compound; space group; functional; calculated bandgap [eV]
Na2PbBr4; C2/m, no. 12; PBE0; 4.41